Calculated properties

Pca2₁ HfO2 with Y on 6.25% and Nb on 6.25% of the cation sites, in-plane lattice fixed to the polar phase's (001) plane at +2% biaxial strain, most stable orientation of this phase, one Hf28Y2Nb2O64 special quasirandom structure / r2SCAN+rVV10 / average AIM (Bader) charge of Y 2.25 e / average AIM (Bader) charge of Hf 2.73 e / average AIM (Bader) charge of Nb 2.88 e / average AIM (Bader) charge of O -1.36 e